Simulation summary

formula & space group & case & functional & remark & surface energy [J/m2] \\
\hline
rhombohedral Ni4Zn intermetallic & R-3m & (10-11) surface plane, d_slab = 4.3 Å & PBEsol & - & 2.27 \\
RuRh & P-3m1 & (10-10) surface, 9.3 Å film & PBEsol & - & 3.03 \\
Ag9Cu & P4/m & (110) surface, 18.0 Å film & r2SCAN & - & 1.16 \\
orthorhombic TiTaNi2Si2 (titanium tantalum nickel silicide) & Amm2 & (010) surface plane, d_slab = 5.9 Å & LDA & doubtful: it includes the strain energy of another functional's geometry & 2.38 \\
trigonal Ta3W2Mo intermetallic & P3m1 & (11-20) surface plane, d_slab = 4.6 Å & PET-OMat-S (machine-learned potential) & - & 2.59 \\
Ba3Mg2 & P4/mmm & (110) surface, 9.1 Å film & r2SCAN & - & 0.41 \\
orthorhombic MgPb2SSe2 (010) surface & Imm2 & d_slab = 8.8 Å & LDA & doubtful: it includes the strain energy of another functional's geometry & 0.41 \\
orthorhombic MoCoGe (molybdenum cobalt germanide) & Pnma & (001) surface plane, d_slab = 6.9 Å & r2SCAN+rVV10 & - & 2.71 \\
monoclinic ordered Rb0.2Na0.8I (110) surface & C2/m & d_slab = 8.8 Å & r2SCAN & - & 0.22 \\
tetragonal Ti2PtNi2 intermetallic & P4/mbm & (100) surface plane, d_slab = 13.4 Å & LDA & doubtful: it includes the strain energy of another functional's geometry & 2.67 \\
trigonal CaZn2Sb2 (calcium zinc antimonide) & P-3m1 & (10-11) surface plane, d_slab = 10.2 Å & PBEsol & - & 0.37 \\
tetragonal Pt5Au intermetallic & P4/mmm & (110) surface plane, d_slab = 9.9 Å & r2SCAN+SOC & doubtful: it includes the strain energy of another functional's geometry & 1.89 \\